DFT results

Q: What does rev-vdW-DF2 give for Ni(CO)4 on the Ni/Si-terminated (111) surface of NiSi at an initial Cl coverage of 5.2 atoms nm⁻² (slab cell with a surface area of 1.16 nm²) (remark: this method missed its lab check on clean surfaces; an adsorbed state may be short-lived)?
A: The adsorption energy E_ads (negative = bound) is -0.36 eV.

Task: estimate the rev-vdW-DF2 result for Pt(MeCp)Me3 adsorbed on bare RuAl(110) (undissociated, 1.00 molecules/nm²) (remark: the same calculation in r2SCAN+rVV10 missed its lab check; partly dissociated, with a bond stretched by over 18%; at best metastable, as a reacted form is lower in r2SCAN+rVV10).
Answer: adsorption energy (negative if bound) -2.56 eV

Task: estimate the ωB97M-V//r2SCAN+rVV10 result for SiMe4 adsorbed on bare GaN(10-10) (undissociated, 1.01 molecules/nm²) (remark: not checked against measurements).
Answer: adsorption energy (negative if bound) -0.83 eV

Q: What does optB88-vdW//rev-vdW-DF2 give for AlCl adsorbed on AlCl-covered Rh(111) (initial coverage 9.9 per nm²) (slab cell with a surface area of 1.01 nm²) (remark: the same calculation in rev-vdW-DF2 missed its lab check on clean surfaces; the layer rearranges into a higher form than its reference, and a lower one may exist)?
A: The adsorption energy E_ads (negative = bound) is -0.98 eV and the coverage-induced change in adsorption energy from the clean surface (positive if weaker) is 2.31 eV.